First-principles data

Bi2MgTiO6 (R3), (01-15) surface; r²SCAN+rVV10; surface energy: 1.17 J/m²